DFT results

Pb3GeTe3S (R3m, #160) (temperature: 300) was studied in Boltzmann equation in r²SCAN+rVV10, where its direction-averaged lattice contribution to the thermal conductivity at 300 K from Boltzmann transport theory at the r2SCAN level equals 1.19 W/(m K), its minimum principal component of κph(300 K) from the BTE at the r²SCAN level equals 1.15 W/(m K), its κL,max/κL,min at 300 K (r2SCAN, BTE) equals 1.09, its mean relative phonon linewidth at 300 K (BTE, r2SCAN) equals 3.58 % and its wave-like tunneling fraction of the lattice thermal conductivity at 300 K from the Boltzmann transport equation with r2SCAN equals 8.39 %.

Sc6WO12 (R-3) was studied in HSE06 hybrid DFT, where its magnetic moment per atom equals 0.00 μB/atom.

CaLaAgSe3 (Pnma, #62) (gap: HSE06, wavelength: 254, period: 100, width: 30, height: 150) was studied in r²SCAN with the gap of HSE06, with independent particles, where its n_film(254 nm) equals 2.77 and its film extinction coefficient at 254 nm equals 1.68.

Within r2SCAN meta-GGA, Ag3HgNbO4 (P1, #1) is found to have a density of 7.75 g/cc and an atomization energy per atom of 4.21 eV per atom.

Within r²SCAN+rVV10, KSr2As (R-3m, #166) is found to have an enthalpy of formation of -0.76 eV per atom.

Within Boltzmann equation in r²SCAN, LaSn6Ru3IrTe6 (R-3) (temperature: 300) is found to have a directionally averaged lattice contribution to the thermal conductivity at 300 K (DFT, r2SCAN) of 0.64 W/(m K), a minimum principal component of κph(300 K) from the BTE at the r²SCAN level of 0.62 W/(m K), a κL,max/κL,min at 300 K (r2SCAN, BTE) of 1.08, a mean relative phonon linewidth at 300 K (BTE, r2SCAN) of 3.91 % and a wave-like tunneling fraction of the lattice thermal conductivity at 300 K from the Boltzmann transport equation with r2SCAN of 43.38 %.

Within PBE0, of the electrons alone, at long wavelengths, HfO2 (C2/m, #12) is found to have a birefringence δ of 0.068 and a refraction index of 1.887. Measurements on HfO2 (phase not stated) find a refractive index of 1.95 (infrared).

Within r²SCAN+rVV10, MgAl2BiSbTe (P3m1) is found to have a cell volume per atom of 31.4 Å^3/atom.

Within r2SCAN meta-GGA, HfTiB4 (Immm, #71) is found to have a resistivity ρ at 300 K of 6.0 uOhm cm.

K2SrBeI4Br2 (Cmc2_1, #36) (temperature: 300) was studied in Boltzmann equation in the hybrid HSE06, where its average fractional linewidth Γ/ω at T = 300 K from the HSE06 phonon BTE equals 9.02 %.

Within DD-RSH-CAM with r²SCAN's spin-orbit coupling, GeSiAs2 (Cm, #8) is found to have a calculated Eg of 1.95 eV.

Within HSE06, on the structure from r²SCAN+U, of the electrons alone, at long wavelengths, FeVO4 (P-1, #2) is found to have a refraction index of 2.629 and a birefringence δ of 0.309.

Within G₀W₀@r²SCAN, before the exciton, baddeleyite-type TiO2 (P21/c) is found to have a calculated fundamental gap from G0W0 without electron–hole interaction of 3.89 eV.

Within r²SCANh, Zn3Si2As6H4 (Fdd2, #43) is found to have a magnetic moment per atom of 0.00 μB/atom.

Within r2SCAN meta-GGA, SrCaVMoO6 (P2_1, #4) (wavelength: 633, thickness: 10) is found to have a plasma energy (minimum over polarisation directions) of 0.19 eV, a median-to-maximum ratio of the plasma frequencies along the three principal axes of 0.88, a width of the transparency window above the lowest plasmon of 1.37 eV, a R at 633 nm of 32 %, a −Re(ε)/Im(ε) at a wavelength of 633 nm of 0.66 and a CIELAB L* of 42.

The (11-1) surface of Al2Si2O7 (C2/c) was studied in r2SCAN meta-GGA, where its γ_surf equals 1.12 J/m².

Within phonons at Γ and the response to a field (r²SCAN+rVV10), SbAsTe3 (C2/m, #12) (temperature: 600, bands: hse06, carriers: electrons, doping: 19) is found to have an AMSET input static dielectric constant ε0 of 99.8 and an effective phonon energy for polar optical scattering of 15 meV.

a MgPdSn(331) slab (F-43m, #216) was studied in r2SCAN meta-GGA, where its γ_surf equals 1.00 J/m².

Within r2SCAN meta-GGA, a D03 LaMg3(110) slab is found to have an E_vac − EF of 3.57 eV.

Within r²SCAN+rVV10, GeS2 (Pmc2_1, #26) is found to have a compression modulus of 24 GPa. When GeS2 (amorphous) is measured, the bulk modulus is 13.5 GPa.

LiSr2AgB2S6 (P2_1/c, #14) (temperature: 300) was studied in Boltzmann equation in r²SCAN, where its direction-averaged lattice contribution to the thermal conductivity at 300 K from Boltzmann transport theory at the r2SCAN level equals 0.40 W/(m K), its minimum principal component of κph(300 K) from the BTE at the r²SCAN level equals 0.30 W/(m K), its κL,max/κL,min at 300 K (r2SCAN, BTE) equals 1.58, its mean relative phonon linewidth at 300 K (BTE, r2SCAN) equals 7.53 % and its wave-like tunneling fraction of the lattice thermal conductivity at 300 K from the Boltzmann transport equation with r2SCAN equals 59.58 %.

Within HSE06 hybrid DFT, YSi9O2 (P-3m1) is found to have a calculated lowest direct bandgap of 1.92 eV.

CdGa4As2Se4 (C222, #21) was studied in r²SCAN+rVV10, where its magnetic moment per atom equals 0.00 μB/atom.

Within r2SCAN meta-GGA, Ga5N4 (Pm, #6) is found to have an enthalpy of formation of -0.49 eV per atom.

Within phonons alone in r²SCAN, at 300 K, Hf2CH2 (P-3m1, #164) is found to have an electronic mean free path ℓ at T = 300 K calculated with r²SCAN of 27.8 nm.

Within r²SCAN+U, Na2PbNiO4 (C2/m, #12) (temperature: 300) (remark: without scattering by spins) is found to have a phonon thermal conductivity κph in the direction where it is highest, from the Boltzmann equation with r2SCAN+U at 300 K of 3.61 W/(m K), an average κL at 300 K without isotope scattering (r2SCAN+U, phonon BTE) of 3.52 W/(m K), a lattice thermal conductivity along the a axis at 300 K from the Boltzmann transport equation with r2SCAN+U of 3.47 W/(m K), a b-axis κL at 300 K from the phonon BTE with r2SCAN+U of 3.47 W/(m K) and a lattice thermal conductivity along the c axis at 300 K (BTE, r2SCAN+U) of 3.58 W/(m K).

Within phonons at Γ and the response to a field (r²SCAN), AgCu2VSe4 (P-42m) (temperature: 600, bands: hse06, carriers: holes, doping: 19) is found to have an AMSET input static dielectric constant ε0 of 7.6 and an effective phonon energy for polar optical scattering of 19 meV.

MgTe8 (C2, #5) was studied in r²SCAN+rVV10, where its magnetic moment per atom equals 0.00 μB/atom.

SrCu10O6 (P2_1/c, #14) was studied in r²SCAN+U, where its compression modulus equals 91 GPa.

The (100) surface of Ga7AlSb4As4 (P2) was studied in r²SCAN+rVV10, where its γ_surf equals 1.00 J/m².

Within r2SCAN meta-GGA, Ca5In2P6 (Pbam) is found to have a shear modulus G of 38 GPa and a Young's modulus of elasticity of 93 GPa.

La14Ti12O45 (P-3, #147) was studied in r²SCANh, where its magnetic moment per atom equals 0.00 μB/atom.